DFT results

According to r2SCAN+rVV10//rev-vdW-DF2, *CH₂C(CH)CH₂O → *CH₂C(C)CH₂O + *H over Ru(101̄5) (remark: the same calculation in rev-vdW-DF2 missed its lab check) has an ETS − EIS, with the adsorbed reactant as initial state of 0.11 eV.